Calculated properties

DFT (PBEsol) predicts that Ta₂Ru₃Pd₃ in Pmmm has a total magnetic moment per atom of 0.00 Bohr magnetons per atom.